First-principles data

PBEsol gives monoclinic BiAs$_3$Se$_6$ [P2$_1$/m, #11] (under biaxial strain of -0.75% in the (001) plane) a theoretical VBM–CBM gap of 0.48 eV.

PET-OMat-S (machine-learned potential) gives rhombohedral MoHf$_4$ [R$\bar{3}$m, #166] (cell parameters taken from Ta$_4$Mo) a Hill-averaged shear modulus G$_H$ of 52.63 GPa, an E$_{VRH}$ of 145.4 GPa, an elastic tensor component C$_{11}$ of 284.8 GPa, an elastic tensor component C$_{12}$ of 178.5 GPa, an elastic tensor component C$_{13}$ of 157.0 GPa and an elastic tensor component C$_{33}$ of 281.5 GPa.

PBEsol predicts that tetragonal GaCo$_2$Fe [P4/mmm, #123] has a total magnetic moment per atom of 1.22 Bohr magnetons per atom. When GaCo2Fe (Fm-3m) is measured, the saturation moment per atom is 1.29 μB (at 4.2 or 5 K).

rev-vdW-DF2 predicts that monoclinic Mn$_2$Cl$_2$BrI [Cm, #8] (moments aligned in the same direction) has a unit cell dimension a of 6.641 Å, a lattice constant b of 3.834 Å, a cell parameter along the c axis of 12.44 Å, a density of 4.132 g/cm^3 and a mean nearest-neighbour distance of 2.633 Å.

PBEsol+D3(BJ)+SOC predicts that hexagonal CuAgCs$_2$Te$_2$ [P$\bar{6}$m2, #187] (remark: doubtful: the gap is so narrow that the bands may be inverted) has an effective mass of electrons of 0.06 mₑ.

r²SCAN predicts that MgPb3SnSe5 [R3m] has a density of 7.067 g/cm^3, a mean nearest-neighbour distance of 2.975 Å, a unit cell dimension a of 4.238 Å, a cell parameter along the c axis of 52.55 Å and a mean Se-site bond distance (CN = 6) of 3.012 Å.

TASK gives hexagonal Co$_3$NbB$_2$ [P6/mmm, #191] an electronic density of states near the Fermi level (within about 0.2 eV) of 0.465 states/eV per atom.

r²SCAN predicts that Ta3MoCo2Cu2 [P4mm] has an electronic density of states near the Fermi level (within about 0.2 eV) of 0.532 states/eV per atom, a spin polarization near the Fermi level of 17.21 %, an elastic tensor component C$_{11}$ of 324.0 GPa, an elastic tensor component C$_{12}$ of 127.8 GPa, an elastic tensor component C$_{13}$ of 174.9 GPa and an elastic tensor component C$_{33}$ of 325.3 GPa.